compound & symmetry & case & theory & remark & result & experimental value \\
\hline
Rb2AsF5 & I4mm & - & LDA & doubtful & hole mass (harmonic mean over directions) 5.176 m_e & - \\
Ti5Zn & P4/mmm & - & vdW-DF-cx & doubtful: it includes the strain energy of another functional's geometry & energy of formation -0.05 eV per atom & - \\
trigonal Hg2Cd4SeTe5 & P3m1, trigonal & - & r²SCAN+rVV10+SOC & doubtful: it includes the strain energy of another functional's geometry & energy of formation -0.41 eV per atom & - \\
orthorhombic Ba3Mn2O5 & Immm, orthorhombic & on the lattice of Ba3Cu2O5 & HSE06 & - & calculated band gap 0.00 eV & - \\
orthorhombic Y4GaN5 & Immm, orthorhombic & on the lattice of Sc4GaN5 & LDA & doubtful: the gap is so narrow that the bands may be crossed or inverted & calculated smallest direct gap 0.281 eV & - \\
tetragonal MgVPb & P4/nmm, tetragonal & at 4 GPa & HSE12s+SOC & - & volume 19.2 Å³ per atom & - \\
Rh2PdZn3 & P4/mmm & +1% biaxial strain in the (100) plane, other dimensions held & r2SCAN & without LO-TO splitting & top optical phonon 217 cm⁻¹ & - \\
trigonal ZrNb2ReS8 & P3m1, trigonal & - & HISS & doubtful & net moment 0.16 μB per atom & - \\
tetragonal InAl2N3 & I-4m2, tetragonal & +1% biaxial strain in the (001) plane & PBEsol on HSE06 bands+SOC & - & electron mobility at 300 K (mean over directions) 808.0 cm²/(V s); electron mobility at 300 K (in the strained plane, on average) 767.1 cm²/(V s); electron mobility at 300 K (normal to the strained plane) 889.9 cm²/(V s); hole mobility at 300 K (mean over directions) 21.80 cm²/(V s); hole mobility at 300 K (in the strained plane, on average) 22.50 cm²/(V s); hole mobility at 300 K (normal to the strained plane) 20.40 cm²/(V s) & - \\
tetragonal TiRh4Zn2Al & P4/mmm, tetragonal & - & PBEsol+DMFT & - & calculated band gap 0.00 eV & - \\
AgInGa4TeS3Se4 & Cm & - & PBEsol & doubtful & static permittivity 12.2 & - \\
trigonal ZnCd3Te4 & P3m1, trigonal & - & DD-RSH-CAM+SOC & - & calculated smallest direct gap 1.585 eV & - \\
tetragonal MnCo5Pt2 & I4/mmm, tetragonal & - & AM05 & doubtful: it includes the strain energy of another functional's geometry & energy of formation -0.01 eV per atom & - \\
rhombohedral Zn2Cd3S3Se2 & R3m, rhombohedral & - & PBEsol & - & lowest optical phonon at the zone centre (negative if imaginary) 25.33 cm⁻¹ & - \\
orthorhombic NaTl3Br4 & Cmmm, orthorhombic & +2% uniaxial strain along [010] & MACE-MPA-0 (machine-learned potential) & - & energy relative to the unstrained cell 1.362 meV/atom; uniaxial stress, positive in tension 0.575 GPa & - \\
Cd5ZnS4Se2 & Cm & - & HSE06 & - & energy of formation -0.79 eV per atom & - \\
tetragonal TiAu4Zn3 & P4/mmm, tetragonal & - & PBEsol & - & density of states within about 0.2 eV of the Fermi level 0.495 states/eV per atom; shear modulus (Hill average) 25.00 GPa; Young's modulus (Hill average) 70.92 GPa; elastic constant C11 213.3 GPa; elastic constant C12 83.23 GPa; elastic constant C13 141.7 GPa & - \\
SrCa2As2 & P-3m1 & - & HSE06 & - & volume 30.7 Å³ per atom & - \\
trigonal CaAg2Te2 & P-3m1, trigonal & - & PBEsol & doubtful & static permittivity 15.6 & - \\
LaRu & P63/mmc & - & HSE06 & doubtful & density of states within about 0.2 eV of the Fermi level 0.359 states/eV per atom & - \\
La2AlGa & Amm2 & - & r2SCAN & without LO-TO splitting & top optical phonon 272 cm⁻¹ & - \\
Hf2InAlC & P4/mmm & - & PBEsol & - & elastic constant C33 222.2 GPa; elastic constant C44 80.14 GPa; Drude plasma energy (mean over directions) 4.817 eV; Drude plasma energy (in the basal plane) 4.733 eV; Drude plasma energy (along c) 4.981 eV; resistivity times mean free path, ρλ (mean over directions) 11.63 10⁻¹⁶ Ω m² & - \\
wurtzite beryllium telluride & - & +1.5% biaxial strain in the (11-20) plane & evGW0@r²SCAN & - & calculated band gap 3.28 eV & unstrained BeTe (F-43m): band gap 2.8 eV (indirect) \\
monoclinic YSc2In3Se6 & C2/m, monoclinic & - & r2SCAN & - & volume 26.5 Å³ per atom & - \\
Li2Al & Cmmm & - & PET-OMAD-S (machine-learned potential) & - & energy of formation -0.11 eV per atom & - \\
hexagonal SrPt3Ga2 & P6/mmm, hexagonal & - & r2SCAN & - & resistivity at 300 K 10.4 μΩ cm & - \\
ScZrRuPt & F-43m & - & r2SCAN & - & lattice constant a 6.540 Å; density 10.27 g/cm³; mean distance to the nearest neighbour 2.832 Å; shortest distance from Ru to its first shell of neighbours 2.832 Å; longest distance from Ru to its first shell of neighbours 2.832 Å & - \\
cubic PtAg3 & Pm-3m, cubic & +2% uniaxial strain along [111] & HSE06 & doubtful: differences from other cells or methods may come from unequal k-meshes, smearings or other settings & lowest optical phonon at the zone centre (negative if imaginary) 105.6 cm⁻¹ & - \\
orthorhombic Ti4Mo3Pt & Pmmm, orthorhombic & - & r²SCAN+rVV10 & - & volume 15.4 Å³ per atom & - \\
monoclinic InAl3As4 & Pm, monoclinic & on the lattice of InAl3P4 & PBEsol & - & calculated smallest direct gap 1.352 eV & - \\
orthorhombic Mg2OS & Pmmn, orthorhombic & - & ωB97X & - & calculated band gap 9.44 eV & - \\
chalcopyrite silver thiogallate & I-42d, tetragonal & - & DD-r²SCANH & - & calculated band gap 2.63 eV & band gap 2.73 eV (direct) \\